Calculated properties

α-cristobalite SiO₂(101) with a single-silanol density of 4.9 nm⁻², band of the rock of CH3 bonded to C (the highest in wavenumber of 5 such; 3 modes per cell) at the reacting site after the step O-H* + Hf(OiPr)4 → O-Hf(OiPr)3* + iPrOH, in-plane cell area of 1.6 nm²
functional: r2SCAN+rVV10
remark: not checked against measurements; the product may have lower forms
infrared intensity (per cell, field normal to the surface): 11 km/mol